Simulation summary

## rutile SnO2 in P42/mnm, Ca on Sn's site, charge -2
r2SCAN meta-GGA results
remark: such values missed their lab check, which had only other elements
initial-state Sn 3d binding-energy shift from the perfect crystal (mean over 2 atoms 3.2 Å from the defect's centre): -1.05 eV
initial-state Sn 3d binding-energy shift from the perfect crystal (mean over 3 atoms 3.7 Å from the defect's centre): -0.75 eV

## alpha-SnO, vacancy on the oxygen sublattice neighboring a vacancy on the tin sublattice, defect charge of 0
r2SCAN meta-GGA results
remark: such values missed their lab check, which had only other elements
initial-state Sn 3d binding-energy shift from the perfect crystal (one atom 3.9 Å from the defect's centre, the higher in value of 2 sorts there): -0.02 eV
initial-state Sn 3d binding-energy shift from the perfect crystal (one atom 4.7 Å from the defect's centre, the lower in value of 2 sorts there): -0.25 eV
initial-state Sn 3d binding-energy shift from the perfect crystal (mean over 2 atoms 4.7 Å from the defect's centre, the higher in value of 2 sorts there): 0.01 eV
initial-state Sn 3d binding-energy shift from the perfect crystal (one atom 5.3 Å from the defect's centre): 0.13 eV